{"compound": "hexagonal NiCeP", "space_group": "P6_3/mmc", "method": "GGA-PBEsol", "common logarithm of the Kondo scale T_K in K": 3.5, "empty-shell (4f⁰) fraction of cerium in the Kondo model [%]": 38, "average mixing strength of the 4f states from the Fermi energy down to 3 eV below it [meV]": 145}